[r2SCAN] Y5ScN6 [C2/m, monoclinic]: compression modulus = 174 GPa
[r2SCAN] LaSnF7 [P21, monoclinic]: CBM effective mass = 0.98 mₑ
[r2SCAN] PtBiAs [P213, cubic]: imaginary dielectric function ε_2 (interband only) at 3 eV = 24, imaginary dielectric function ε_2 (interband only) at 5 eV = 7.5
[r2SCAN+U] Mg2Fe7O12 [C2/c, monoclinic]: volume = 10.6 A^3/atom